Simulation summary

PET-OMat-S+D3(BJ) (machine-learned potential) run on rutile SnO2 in P42/mnm, -1.2% uniaxial strain along [100] finished: strain energy = 0.419 meV atom⁻¹, tension-positive uniaxial stress = -1.178 GPa
SG4 run on Zn5S2Se2Te in No. 160, -1.5% (10-10) biaxial strain finished: strain energy = 3.835 meV atom⁻¹, direction-averaged in-plane stress σip (positive for tension) = -1.770 GPa
r²SCAN run on SnSi5C6 in P3m1, -0.8% biaxial strain in the (0001) plane finished: strain energy = 2.546 meV atom⁻¹, direction-averaged in-plane stress σip (positive for tension) = -4.483 GPa
SevenNet-l3i5 (machine-learned potential) run on Sr2MnO4 in No. 139, -1.2% (100) biaxial strain (remark: not the ground state) finished: strain energy = 2.441 meV atom⁻¹, direction-averaged in-plane stress σip (positive for tension) = -2.493 GPa
BLYP+U run on MgHg2Zn3Te6 in No. 156, under uniaxial strain of -2.4% in the [0001] direction finished: strain energy = 3.638 meV atom⁻¹, tension-positive uniaxial stress = -1.388 GPa
PET-OMAD-S (machine-learned potential) run on primitive-mixed CuAu Cu2ZnSnS4, -2.4% (001) biaxial strain finished: strain energy = 5.631 meV atom⁻¹, direction-averaged in-plane stress σip (positive for tension) = -1.970 GPa
PET-MAD-S 1.6 (machine-learned potential) run on BaCF in No. 12, (001) in-plane biaxial strain of +2.4%, no out-of-plane cell relaxation finished: strain energy = 8.043 meV atom⁻¹, direction-averaged in-plane stress σip (positive for tension) = 2.338 GPa
WC run on zinc-blende HgSe in No. 216, -3% (111) biaxial strain finished: strain energy = 13.42 meV atom⁻¹, direction-averaged in-plane stress σip (positive for tension) = -2.415 GPa
r²SCAN run on GeS2 in No. 122, (001) in-plane biaxial strain of +3%, no out-of-plane cell relaxation finished: strain energy = 5.643 meV atom⁻¹, direction-averaged in-plane stress σip (positive for tension) = 1.156 GPa
GGA-PBEsol run on InAl5As3P3 in No. 156, -3% (0001) biaxial strain finished: strain energy = 21.44 meV atom⁻¹, direction-averaged in-plane stress σip (positive for tension) = -5.302 GPa
r²SCAN run on ordered Mg0.25Zn0.75S in No. 215, -4.5% (001) biaxial strain finished: strain energy = 24.34 meV atom⁻¹, direction-averaged in-plane stress σip (positive for tension) = -4.398 GPa
r²SCAN run on L12 Au3Cu, sheared by +2.4% between the [110] and [001] axes finished: strain energy = 0.777 meV atom⁻¹, τ = 0.738 GPa
GGA-PBEsol run on Al3GaO6 in Pc, -2% uniaxial strain along [010] finished: strain energy = 4.285 meV atom⁻¹, tension-positive uniaxial stress = -8.022 GPa
PET-OMat-S (machine-learned potential) run on CdGeN2 in No. 122, (001) in-plane biaxial strain of +1.6%, no out-of-plane cell relaxation finished: strain energy = 6.624 meV atom⁻¹, direction-averaged in-plane stress σip (positive for tension) = 4.731 GPa
r²SCAN run on IrAsTe in No. 31, +2% (100) biaxial strain finished: strain energy = 13.97 meV atom⁻¹, direction-averaged in-plane stress σip (positive for tension) = 5.185 GPa
GGA-PBEsol run on Sr2GeO4 in I4/mmm, +1% biaxial strain in the (001) plane finished: strain energy = 1.599 meV atom⁻¹, direction-averaged in-plane stress σip (positive for tension) = 2.179 GPa